According to HSE06, Ti on Hf's site next to interstitial H in HfSiO4 (I41/amd) (in its lowest form at each charge) (remark: not checked against measurements) has a transition level above valence band (+1/0) of 3.32 eV, a pressure coefficient of the transition level's height above the valence band (+1/0) of 29 meV/GPa and a pressure coefficient of the transition level's depth below the conduction band (+1/0) of -4 meV/GPa.